DFT results

We ran r2SCAN meta-GGA on the complex formed by a hydrogen interstitial and a nitrogen monovacancy in cubic BN (charge +2, C3v symmetry, atom: the defect's H, with 1 B as neighbours) (remark: the H fills the vacancy) and found that its single-atom spring constant k_max along the stiffest direction with all other atoms clamped is 5.15 eV/Å², its on-site force constant along the intermediate principal axis (all other atoms fixed) is 3.86 eV/Å², its smallest eigenvalue of the on-site force-constant matrix with all other atoms held fixed is 3.78 eV/Å² and its H − D isotopic difference in harmonic zero-point vibrational energy (ZPVE) is 56 meV. When the complex formed by oxygen substituting for phosphorus and nitrogen substituting for phosphorus in InP (charge -1, C1 but nearly Cs symmetry, atom: the defect's N, with 4 In as neighbours) is calculated with r2SCAN meta-GGA, the single-atom spring constant k_max along the stiffest direction with all other atoms clamped is 11.4 eV/Å², the on-site force constant along the intermediate principal axis (all other atoms fixed) is 10.5 eV/Å² and the smallest eigenvalue of the on-site force-constant matrix with all other atoms held fixed is 6.18 eV/Å². When the complex formed by scandium substituting for aluminum and beryllium substituting for aluminum in AlN (charge +1, C1 symmetry, atom: the defect's Be, with 3 N as neighbours) is calculated with r2SCAN meta-GGA (remark: a nearby empty level may soften the modes too much), the single-atom spring constant k_max along the stiffest direction with all other atoms clamped is 12.2 eV/Å², the on-site force constant along the intermediate principal axis (all other atoms fixed) is 11.1 eV/Å² and the smallest eigenvalue of the on-site force-constant matrix with all other atoms held fixed is 5.39 eV/Å².